Simulation summary

* CaHfN2 (R-3m, no. 166), Mg dopant on a Ca site, sublattice concentration 1/16: TASK theoretical widest band gap in the vicinity of the Fermi level 1.490 eV, theoretical ε(lowest unoccupied) − ε(highest occupied) 1.490 eV
* SnGe4Si (I-4m2), (100) surface, 4.1 Å film, hydrogen-capped: hybrid DFT (HSE06) E_vac − E_VBM 5.09 eV